First-principles data

r²SCAN+rVV10 run on a-Si3N4 (F: 4.3 nm⁻², NH: 4.3 nm⁻²), reaction F* + Hf(OtBu)4 → OtBu* + HfF(OtBu)3 (Hf(OtBu)4 = tetrakis(tert-butoxo)hafnium), 1.16 nm² supercell (remark: not checked against measurements; its edge-sharing tetrahedra may be unusually reactive; one patch of a glass that a learned potential made; the slab has a lower form) finished: ΔE, separated reactants → adsorbed products = -1.72 eV, reaction energy from the separated reactants to the separated products = -0.30 eV, ΔE_des (gaseous product) = 1.42 eV
optB88-vdW//r²SCAN+rVV10 run on bare Cu(111), reaction Ru(dmpd)2 → Ru(dmpd)* + dmpd* (Ru(dmpd)2 = bis(2,4-dimethylpentadienyl)ruthenium), 1.48 nm² cell (remark: not checked against measurements) finished: ΔE, separated reactants → adsorbed products = -0.82 eV